## Cu3VO4 (I-42m)
DFT-r2SCAN results
cell volume per atom: 11.5 Å3/atom

## tetragonal K2BaMnFe2O6 (I-42d, #122)
r2SCAN+U results
cell volume per atom: 16.1 Å3/atom